With rev-vdW-DF2, we obtain for the OH adsorbate on the Co/Si-terminated CoSi(100) slab with a pre-existing Si adlayer of 15.4 atoms nm⁻² (surface cell area 1.17 nm²) (remark: the surface itself rearranges) a shortest O-Si distance (adsorbate O, surface Si) of 1.66 Å and an adsorbate O–H bond length of 0.97 Å.
With rev-vdW-DF2, we obtain for OH adsorbed on Si-terminated IrSi(011) (axes b < a < c) a shortest O-Si distance (adsorbate O, surface Si) of 1.66 Å and an adsorbate O–H bond length of 0.97 Å.
Calculations on OH on Si-terminated tetragonal MoSi₂(112) with 12.1 preadsorbed O atoms per nm² (surface cell area 1.24 nm²) with rev-vdW-DF2 (remark: the surface itself rearranges; the layer rearranges into a higher form than its reference, and a lower one may exist; the layer has a lower arrangement that the search missed; may include a further rebuilding of the surface) yield a shortest O-Si distance (adsorbate O, surface Si) of 1.63 Å and an adsorbate O–H bond length of 0.97 Å.
Calculations on CH₃O on Ni-terminated δ-Ni₂Si(100), axes b < a < c with rev-vdW-DF2 yield a shortest O-Si distance (adsorbate O, surface Si) of 1.74 Å, a shortest O-Ni distance (adsorbate O, surface Ni) of 2.03 Å, an adsorbate C–H bond length of 1.10 Å and an adsorbate C–O bond length of 1.44 Å.
Calculations on CH₃O on Si-terminated CoSi₂(111) with rev-vdW-DF2 yield a shortest O-Si distance (adsorbate O, surface Si) of 1.66 Å, an adsorbate C–H bond length of 1.10 Å and an adsorbate C–O bond length of 1.43 Å.
Calculations on OSiO adsorbed on Ru/Si-terminated CsCl-type RuSi(110) with rev-vdW-DF2 (remark: the surface itself rearranges; a pose that displaces a surface atom is lower) yield a shortest O-Si distance (adsorbate O, surface Si) of 1.77 Å, a shortest Si-Ru distance (adsorbate Si, surface Ru) of 2.36 Å, a d_min(Si_ads-Si_surf) of 2.49 Å and an adsorbate O–Si bond length of 1.65 Å.
Calculations on MeOH adsorbed on bare β-Si3N4(0001) (coverage 0.67 per nm², reacted: split into CH3O (on Si) and H (on N), 1 O-H bond opened) with r²SCAN+rVV10 (remark: the surface is metastable, as it has a lower form) yield a shortest adsorbate–surface O–Si distance of 1.60 Å and a shortest adsorbate–surface H–N distance of 1.01 Å.
With rev-vdW-DF2, we obtain for the CH₃OH/TiSi₂(021) adsorption system (C49 phase, Si outermost layer, axes ordered a < c < b) a shortest O-Si distance (adsorbate O, surface Si) of 2.07 Å, an adsorbate C–H bond length of 1.10 Å, an adsorbate C–O bond length of 1.46 Å and an adsorbate O–H bond length of 0.99 Å.
Calculations on OH adsorbed on amorphous SiO₂ with 4.1 F per nm² (adsorbed as the whole molecule, 0.69 per square nanometre) with r²SCAN+rVV10 (remark: one small patch, and a learned potential made the glass; the surface is metastable, as it has a lower form) yield a shortest adsorbate–surface O–Si distance of 1.82 Å and a largest change in d(O–H) from the free to the adsorbed molecule of 0.001 Å.
With rev-vdW-DF2, we obtain for acetylacetone (enol) adsorbed on bare NiSi(010), in the setting Pnma, whose b is the shortest axis (adsorbed as the whole molecule, 0.89 per square nanometre) (remark: may include a relaxation of the slab itself; the thin slab distorts; the surface is metastable, as it has a lower form) a shortest adsorbate–surface O–Si distance of 1.83 Å.
Calculations on SiCl2OC(CH3)(CHC(CH3)(O)) adsorbed on Si-terminated MnP-type RhSi(011) (axes b < a < c) with rev-vdW-DF2 (remark: some starts fell apart, so it may be short-lived) yield a shortest O-Si distance (adsorbate O, surface Si) of 1.71 Å, a shortest C-Si distance (adsorbate C, surface Si) of 1.97 Å, a shortest Si-Rh distance (adsorbate Si, surface Rh) of 2.32 Å, a shortest Cl-Si distance (adsorbate Cl, surface Si) of 2.41 Å, a r_max(C–C), adsorbate-internal bonds of 1.52 Å and a longest C-O bond length in the adsorbate of 1.45 Å.
With rev-vdW-DF2, we obtain for SiO adsorbed on Si-terminated Mo3Si(110) a shortest O-Si distance (adsorbate O, surface Si) of 1.76 Å, a shortest Si-Mo distance (adsorbate Si, surface Mo) of 2.38 Å, a d_min(Si_ads-Si_surf) of 2.55 Å and an adsorbate O–Si bond length of 1.66 Å.